Simulation summary

Q: What does HSE06 give for Mg₇CdS₅Se₃ in P3m1?
A: The computed Eg (direct) is 3.351 eV.

Q: What does DD-RSH-CAM give for HfSn₃O₈ in C222?
A: The computed Eg (direct) is 5.881 eV.

Task: estimate the r2SCANh result for Ga₂ZnAg₂S₅ in Cm (-1.5% isotropic strain within the (001) plane).
Answer: computed Eg (direct) 1.681 eV

Task: estimate the HSE06+D3 result for Zr2Sn2S5Se3 in P3m1 (at 2 GPa).
Answer: computed Eg (direct) 1.980 eV

Task: estimate the r2SCAN+rVV10 result for HfSeHBr in R3m.
Answer: computed Eg (direct) 2.531 eV

Task: estimate the HSE06+D3 result for C4H5NO4S in P-1.
Answer: computed Eg (direct) 5.015 eV

Q: What does SCAN+rVV10 give for Sb2Te3 in P-3m1 (+1% uniaxial strain along [1-100])?
A: The computed Eg (direct) is 0.197 eV.

Q: What does HSEsol give for ScInSe3 in R3m?
A: The computed Eg (direct) is 1.730 eV.

Q: What does HSE06 give for rhombohedral BFO in R3c?
A: The computed Eg (direct) is 3.567 eV, the mh* (harmonic average over directions) is 1.728 m_0 and the largest on-site spin moment is 4.065 Bohr magnetons.
Measurements on it find an ordered moment of 3.75 μB (R3c, for Fe).

Task: estimate the HSE12s result for Sr₂GeO₂S₂ in C2/m (in the Sr₂SnO₂S₂ lattice).
Answer: computed Eg (direct) 3.170 eV

Task: estimate the RS-DDH result for BiMoN3 in Ama2 (+2% uniaxial strain along [100]).
Answer: computed Eg (direct) 1.590 eV

Q: What does HSE06 give for AlGa₂B₂P₅ in R3m?
A: The computed Eg (direct) is 1.653 eV.

Task: estimate the GW (G0W0@HSE06) result for C₁₆H₄Cl₄N₄ in P1̄ (-0.5% isotropic strain within the (010) plane).
Answer: computed Eg (direct) 3.388 eV

Task: estimate the MN12-SX result for CuAgCs₂Br₆ in I4/mmm (+3% isotropic strain within the (001) plane).
Answer: computed Eg (direct) 0.672 eV

Q: What does HSE06 give for BSb in P42/mnm?
A: The computed Eg (direct) is 1.338 eV.

Task: estimate the HSE06 result for bismuth triselenide in P31c (+2% isotropic strain within the (101̄0) plane).
Answer: computed Eg (direct) 1.480 eV
Measurements on unstrained Bi2Se3 (tetradymite, R-3m) find a band gap of 0.27 eV (298 K).

Task: estimate the M06-2X result for SiGe₅N₈ in Pm ([001]–[010] shear strain: +5.4%).
Answer: computed Eg (direct) 7.489 eV

Q: What does evGW@r2SCAN give for Zn₄CdMgO₆ in P3m1?
A: The computed Eg (direct) is 2.163 eV.

Q: What does evGW0@r2SCAN give for NOCl in Pnma?
A: The computed Eg (direct) is 3.595 eV.

Q: What does CAM-B3LYP give for C₁₀H₂₄P₂O₄ in C2/m (under an applied pressure of 2 GPa)?
A: The computed Eg (direct) is 8.346 eV.

Q: What does HSE06 give for Cu₂HPSe₄ in P1?
A: The computed Eg (direct) is 1.683 eV.

Task: estimate the HSE06 result for As₃N₅ in C2/c.
Answer: computed Eg (direct) 3.442 eV and mh* (harmonic average over directions) 1.027 m_0

Q: What does r2SCANh give for C38H22 in P21/c?
A: The computed Eg (direct) is 2.013 eV.

Task: estimate the DD-PBE0 result for Rb₃SbSeTe₃ in R3m.
Answer: computed Eg (direct) 1.822 eV